compound	symmetry	method	remark	result	experimental value
inverse spinel magnesium orthotitanate	Imma, orthorhombic	GW (G0W0 from r²SCAN)	-	calculated energy band gap 5.22 eV	-
PtBaGe	P2$_1$3, cubic	r²SCAN, from the optical spectrum	-	plasma frequency of the conduction electrons 2.43 eV	-
Li4CaSn4Te7	P-3m1	r²SCAN+rVV10	-	magnetic moment 0.00 μ_B/atom	-
TlRbBr$_4$	I4$_1$/a, tetragonal	r²SCAN	without LO-TO splitting	highest optical phonon frequency at Γ 185 1/cm	-
boron oxide-II	-	r²SCAN	-	electronic contribution to the dielectric constant 2.89; lowest optical phonon frequency 289 1/cm; ω$_{max}$(Γ) with LO–TO splitting 1537 1/cm; width of the negative-permittivity region between 770 and 1250 cm⁻¹ 120 1/cm	-
PdSr$_2$O$_3$	Immm, orthorhombic	HSE	-	magnetic moment 0.00 μ_B/atom	-
Na2O2	R-3	r²SCAN+rVV10	-	E$_f$ -1.11 eV per atom	Na2O2 (P-62m): formation enthalpy -510.9 kJ/mol (298 K)
tribarium silicate	I4/mcm, tetragonal	HSE	-	calculated energy band gap 4.97 eV	-
Ga$_2$CdI$_2$Br$_6$	P$\bar{3}$, trigonal	r²SCAN	-	mean atomic volume 43.9 A^3/atom	-
TiAl3-type Ga$_3$Hf	-	anisotropic Eliashberg theory in r²SCAN	-	anisotropic Eliashberg T$_c$ (r2SCAN) 0.0 K	-
Pb$_2$TlSe$_2$Cl	I4/mmm, tetragonal	r²SCAN	-	density ρ 7.28 g/cm3; energy above the convex hull of competing phases 18 meV per atom; E$_{coh}$ 3.17 eV per atom	-
monoclinic LiMnO2	C2/m	r²SCAN+U	-	density ρ 4.22 g/cm3; energy above the convex hull of competing phases 15 meV per atom	LiMnO2 (orthorhombic, Pmmn): density 4.2 g/cm³
chromium(III) sulfide	R$\bar{3}$c, rhombohedral	r²SCAN+rVV10	-	E$_f$ -1.05 eV per atom	Cr2S3 (phase not stated): formation enthalpy -432.3 kJ/mol (298.15 K)
TiO$_5$Se	Cc, monoclinic	HSE	-	calculated smallest direct band-gap energy E$_g$,dir 4.44 eV	-
Cu5Te2Br	Pnma	r²SCAN	-	E$_f$ -0.09 eV per atom	-
Ni$_2$ZnNaO$_4$	P4$_2$/mmc, tetragonal	a learned potential, on a structure that the potential relaxed and DFT didn't	-	volume after relaxation with a machine-learning interatomic potential instead of DFT 9.35 A^3/atom; formation energy from a machine-learning potential on its own relaxed structure without DFT relaxation -1.323 eV per atom; MLIP energy above competing phases (MLIP-relaxed structure, no DFT relaxation) 136 meV per atom	-